First-principles data

At the r2SCAN+rVV10 level, an unsupported (001) nanosheet comprising 6 cationic layers of m-HfO2 (P21/c) (2×1 cell, bare, doped with 1 La for Hf and 1 F for O per 53 Å² cell, dopants in the second cation layer) (remark: not checked against measurements; includes a lasting rearrangement of the host) shows a shortest interatomic distance between La and F of 2.35 Å and a mean change in the vectors of bonds distant from the dopant sites of 0.03 Å.